{"compound": "CuRuCo4Ni4", "space_group": "P2/m", "method": "PBEsol", "energy relative to the composition-weighted average of RuCo2Ni2 and CuCo2Ni2 in their R-3m forms [meV per atom]": 22.35, "VRH Poisson's ratio": 0.299, "aggregate compressional wave velocity VP [km s⁻¹]": 6.266, "S-wave velocity of the polycrystalline material [km s⁻¹]": 3.355, "elastic Debye temperature θD [K]": 503.9}